r2SCAN meta-GGA predicts that an extra Ge atom in amorphous Zr2Al2O7 (charge +3, mean over cells' lowest sites) (remark: a learned potential made the glass) has an atoms-in-molecules (AIM) charge on Ge of 1.85 e and a total spin magnetic moment of 1 μB.
r2SCAN on r2SCAN+rVV10 geometries gives a surface Ge atom (bonded to H and 3 Si; 2.0 Å below the adsorbate-free surface's top heavy atom) beside reacted trisilylamine (split into ClH8NSi3 (with Cl from the slab, with no bond to the surface) and H (on Ge)) on Si0.5Ge0.5(100)-(2×1), with one Cl on each dimer atom (coverage 0.82 per nm²) (remark: one random arrangement of the alloy; other products may be lower) a Q_Bader of Ge (ground state) of 0.07 e and a Bader atomic charge q(Ge) in the core-hole final state, hole charge counted of -0.56 e.
r2SCAN meta-GGA predicts that an extra Ge atom in amorphous W36Si14N50 (relaxed from the largest voids, mean over sites) (remark: a learned potential made the glass) has a Bader charge of Ge at the saddle point of the lowest-barrier hop of 0.45 e, a volume of the Bader basin of Ge at the easiest hop's saddle of 16.9 Å3, a magnetic moment on Ge at the transition state for the lowest-energy-barrier hop of 0 μB and a distance from Ge to its nearest atom at the easiest hop's saddle of 2.03 Å.
r2SCAN on r2SCAN+rVV10 geometries gives a Ge atom (bonded to 4 Cl, and to 2 O of the surface) of intact adsorbed GeCl4 on amorphous HfO2 with 6.7 OH per nm² (coverage 0.84 per nm²) (remark: one small patch, and a learned potential made the glass; at best metastable, as a reacted form is lower) a Q_Bader of Ge (ground state) of 2.13 e, a Bader atomic charge q(Ge) in the core-hole final state, hole charge counted of 2.16 e and a Bader electrons gained by the adsorbate upon core-hole creation (overestimates the charge transfer) of 0.28.
r2SCAN meta-GGA gives Ge on Ru's site in amorphous Ru70Ta30 (mean over sites) (remark: a learned potential made the glass) an atoms-in-molecules (AIM) charge on Ge of -0.15 e, an atomic volume of Ge from Bader analysis of 13.9 Å3, a magnetic moment of Ge of 0 μB and a minimum interatomic distance to Ge of 2.46 Å.
r2SCAN meta-GGA predicts that Bi_Ge-S_Ge in Ge (at the measured lattice, charge -1, atom: Ge with 1 S at 2.27 Å and 3 Ge at 2.42 to 2.49 Å, 2.3 Å from the defect) has a QTAIM atomic charge of Ge in the ground state of 0.27 e and a Δq_Bader(Ge) relative to the pristine bulk of 0.27 e.
r2SCAN meta-GGA predicts that substitutional germanium on an titanium site in a-TiB2 (mean over sites) (remark: a learned potential made the glass) has an atoms-in-molecules (AIM) charge on Ge of 0.19 e, an atomic volume of Ge from Bader analysis of 14.4 Å3, a magnetic moment of Ge of 0 μB and a minimum interatomic distance to Ge of 2.22 Å.
r2SCAN meta-GGA predicts that Ge diffusing by the vacancy mechanism in HfN (Fm-3m, No. 225) (on N's site, paired with a vacancy of N) has a QTAIM charge of Ge in the ground-state configuration of -1.77 e, a Ge magnetic moment in the lowest-energy configuration of 0 μB, a defect-induced volume change upon relaxation, lowest-energy state of 14.6 Å3 and a shortest Ge-Hf distance in the lowest-energy state of 2.43 Å.